{"compound": "Ga₃₅ScSe₃₆", "space_group": "P3m1", "method": "HSE06+D3", "magnetization M [μ_B/atom]": 0.00}
{"compound": "zinc-blende gallium bismuthide", "method": "r2SCAN", "enthalpy of formation [eV per atom]": -0.03}